r2SCAN+rVV10 gives NbS2Cl2 [C2/c, No. 15] a barrier to sliding of 2.76 meV/Å² and a barrier to sliding, at the harder gap if there are two of 2.76 meV/Å².